DFT results

crystal	case	functional	remark	initial-state O 1s binding energy shift (averaged over O atoms within 4 Å of the defect, relative to the same atoms in the defect-free structure, mean of 22 sites) [eV]	initial-state O 1s core-electron binding energy shift (ΔCEBE) from the same atoms in the defect-free host, averaged over O within 4 Å of the defect, minimum of 22 sites sampled [eV]	initial-state O 1s BE shift (avg. over O within 4 Å of the defect vs. same atoms without it, max. of 22 sites) [eV]
a-InGaZnO$_{4}$ (cooling rate 270 K/ps)	O vacancy holding one H (charge -1; with two electrons trapped on metals)	r2SCAN meta-GGA	not checked against measurements; a learned potential made the glass; without the cell's charged background, about 0.2 eV higher per unit of positive charge; with the core hole its sign may differ; most sites may ionize in a larger cell; some sites aren't minima in HSE06; most sites include a lasting rearrangement of the glass; most sites are probably less stable than at charge +1	-0.05	-0.25	0.21